## Cd5MgS4Se2 (space group Pmm2)
PBEsol results
average electron effective mass: 0.12 m_e

## ZnGe₃O₄ (space group No. 25)
LDA results
average electron effective mass: 0.68 m_e

## Sr₂Mg₃AsP₇ (space group No. 8)
AK13 results
average electron effective mass: 0.58 m_e

## BaAgAuS2 (space group Cmme)
r2SCAN results
average electron effective mass: 0.50 m_e